DFT results

According to r²SCAN, the (110) surface of SnS2 [I-42d] (6.1 Å film) has an E_vac − E_VBM of 6.77 eV. As measured, SnS2 (P-3m1) has an ionisation energy of 6.54 eV. According to PBEsol+DMFT, a (001)-oriented surface of ScNbGe [No. 139] (22.2 Å thick) has a highest long-lived on-site d-electron moment in the paramagnetic (PM) phase of 0.124 μB, a max. d-shell μ_inst of 1.726 μB and a mass enhancement m*/m of 1.042. According to BEEF-vdW, a (100) film of PdAuSn6Sb2 (film thickness ~12 Å, plane indexed on the ordered lattice) has a DOS within ~0.2 eV of EF of 0.425 states/eV per atom. According to HSE, Sr3As2 [No. 71] (remark: doubtful: it includes the strain energy of another functional's geometry) has an enthalpy of formation of -1.17 eV atom⁻¹. In experiments on Sr3As2 (phase not stated), the formation enthalpy is -147.3 kcal/mol (298 K). According to r²SCAN, Ga2AlAsSb2 [No. 1] has a strong-absorption onset (α = 10 μm⁻¹) of 1.822 eV, an optical reflectivity at a wavelength of 589 nm of 40.22 %, a real part of the complex refractive index at 589 nm of 4.329, a real part of the complex refractive index at 193 nm of 0.978 and an extinction coefficient at 193 nm of 2.482. At the GGA-PBEsol level, a (110)-oriented surface of V3Al [No. 123] (8.6 Å thick) shows a work function φ of 4.81 eV. At the r2SCAN+SOC level, a neutral Ta_W center in Ta5W2 [No. 166] (supercell of 28 atoms) shows a DOS within ~0.4 eV of EF of 0.962 states/eV per atom. According to MS1, ScVO4 [P2/c] has an electron band mass of 3.13 m0. At the r²SCAN level, Tl substituting for In (9-fold site) in La3NiIn5 [P31m] (1 in 15) shows a DOS within ~0.4 eV of EF of 0.505 states/eV per atom. At the r2SCAN+SOC level, a (110)-oriented surface of SrGeF6 [No. 225] (11.9 Å thick) shows an E_vac − E_VBM of 8.52 eV. According to r²SCAN, Co substituting for Fe in VFeIrPt [Pmmm] (1 in 8) (remark: doubtful) has a unit-cell edge length a of 3.697 Å, a lattice constant b of 3.818 Å, a c of 3.888 Å, an avg. dopant–NN distance (12 neighbors) of 2.674 Å and a change in cell volume per atom of -0.258 %. At the r2SCAN+SOC level, the (10-10) surface of HfNb2C3 [P-3m1] (5.5 Å film) shows a DOS within ~0.2 eV of EF of 0.585 states/eV per atom.